a free-standing (0001) film of 6 cation layers cut from wurtzite (P63mc) GaN, 2×2 cell, with 4 × (NH2⁻ added on the positive face and H⁺ added on the negative face) per 35 Å² cell / r2SCAN on r2SCAN+rVV10 geometries (remark: not checked against measurements; unsure, as the film's gap is nearly or fully closed in r2SCAN+rVV10; includes the effect of the field from its faces' net charge) / excess energy per surface area (mean of both faces, relative to the crystal and free NH3 at 0 K): 0.620 J/m² / energy relative to the bulk wurtzite (P63mc) phase and free NH3 at 0 K: 113.3 meV per cation / energy change from the bare film (per pair of charges put on the faces, taking up NH3, negative if favorable): -2.934 eV
free-standing (001) slab of polar orthorhombic (Pca21) ZrO₂ with 6 cation layers, 2 NH₃ added per 27 Å² cell on each of the two surfaces, polar c axis, (+) and (−) faces those of the as-cut slab / PBEsol on r2SCAN+rVV10 geometries (remark: not checked against measurements; the film left that phase as it relaxed, and what it became depends on the search) / excess energy per surface area (mean of both faces, relative to the crystal and free NH3 at 0 K): 0.283 J/m² / energy relative to the bulk monoclinic (P21/c) phase and free NH3 at 0 K: 130.8 meV per cation
a free-standing (100) film of 6 cation layers cut from polar orthorhombic (Pca21) Hf0.5Zr0.5O2, polar axis c, Hf and Zr in alternate planes, in-plane lattice relaxed, with areas as cut, bare, faces named by its polarization as cut / r2SCAN on r2SCAN+rVV10 geometries (remark: not checked against measurements; the film left that phase as it relaxed, and what it became depends on the search) / excess energy per surface area (mean of both faces, relative to the crystal): 1.059 J/m²
free-standing slab model of the (011) surface of polar orthorhombic Pmn2_1 HfO₂ containing 5 cation layers, indexed on a 3.4 × 5.1 × 3.8 Å cell, with 2 × (O replaced by 2 F) on each face per 43 Å² cell, faces named by its polarization as cut / PBEsol on r2SCAN+rVV10 geometries (remark: not checked against measurements; the film left that phase as it relaxed, and what it became depends on the search) / excess energy per surface area (mean of both faces, relative to the crystal and free HF and H2O at 0 K): -0.366 J/m² / energy relative to the bulk monoclinic (P21/c) phase and free HF and H2O at 0 K: 16.0 meV per cation / vacuum level at the polarization's positive face minus that at its negative face: 0.00 eV